Computed values

r2SCAN+U predicts that Li2CuW2O8 (P-1) has a Cu NQCC (absolute value) of 93.1 MHz, a highest nuclear quadrupole resonance frequency of copper of 47.0 MHz, an electric field gradient (EFG) Vzz at tungsten nuclei of 27.3 ×10²¹ V/m² and an electric field gradient asymmetry η at the tungsten nucleus of 0.57.